DFT-r2SCAN predicts that a (170) slab of TmAuAl₂ (space group Cmcm) has an electron work function of 4.12 eV.
DFT-r2SCAN gives the (110) surface of V4Zn5 (space group I4/mmm) an electron work function of 4.23 eV.
DFT-r2SCAN gives a (010) slab of La₃Ni₃Si₇ (space group Amm2) (spin polarization neglected) an electron work function of 3.74 eV.
DFT-r2SCAN predicts that a (10-12) slab of PrNiZn (space group P-62m) (spin polarization neglected) has an electron work function of 3.07 eV.